Computed values

When tetragonal Ba₂TiMoO₆ in I4/mmm, No. 139 is calculated with DFT-PBEsol, the density of states within about 0.4 eV of the Fermi level is 0.327 states/eV per atom.

We ran DFT-HSE06 on orthorhombic MgPd₆Zn₅ in Cmmm, No. 65 and found that its density of states within about 0.4 eV of the Fermi level is 0.196 states/eV per atom.

When the neutral Rb vacancy (4-fold site) in monoclinic Rb₄NiO₄ in C2/m, No. 12 (supercell of 36 atoms) is calculated with DFT-PBEsol, the density of states within about 0.4 eV of the Fermi level is 0.641 states/eV per atom, the spin polarisation near the Fermi level is -89.58 %, the net spin moment of the cell is 9 μB and the largest spin moment on one atom is 0.926 μB.

We ran DFT-r2SCAN on the neutral S vacancy in trigonal HfZrCS in P-3m1, No. 164 (supercell of 32 atoms) and found that its density of states within about 0.4 eV of the Fermi level is 0.255 states/eV per atom.